We ran RPBE//r2SCAN+rVV10 on the etch step (*N)2(*NH)TiF + HF(g) → (*N)2TiF2···*NH2 (HF adding across the Ti-N back bond (to *NH); Ti in place of the reacting Si atom) on β-Si3N4(0001) with 6.0 NH2 and 6.0 NH per nm² (1.50 nm² cell) (remark: not checked against measurements) and found that its initial-state adsorption energy Ead (negative for binding) is -0.41 eV and its ΔE_rxn from isolated reactants to product is -0.35 eV.

We ran CCSD(T)//ωB97X-D3(BJ) on the gas-phase ion-pair formation e⁻ + GeH(OMe)3 → GeH(OMe)2⁻ + OCH3⁺ (rearranged) + e⁻ (remark: not checked against measurements) and found that its reaction threshold energy from thermochemistry at 0 K is 9.07 eV.

When a Ga atom (bonded to 5 O; 3.75 Å from the defect) at an O vacancy (charge 0; the missing O was bonded to 2 In and 1 Zn; nearest metals In at 1.9 Å, Zn at 2.3 Å, Zn at 2.6 Å, In at 2.7 Å and Zn at 3.2 Å) in amorphous phase of In-Ga-Zn-O with 2:1:2 cation stoichiometry is calculated with LAK on r2SCAN geometries (remark: such values missed their lab check; a learned potential made the glass; it may ionize in a larger cell), the ⁷¹Ga QCC (C_Q) is 21.7 MHz.

We ran GGA-PBEsol on the band of the scissor of NH2 bonded to Si (2 modes per cell) at the reacting site before the step N-H* + Hf(NEtMe)4 → N-Hf(NEtMe)3* + HNEtMe on Si(100)-(2×1) surface made up of H–Si–Si–NH₂ dimers with all NH₂ groups on one side of the row (cell area 1.2 nm²) and found that its harmonic freq. (intensity-weighted avg.) is 1502 cm^-1.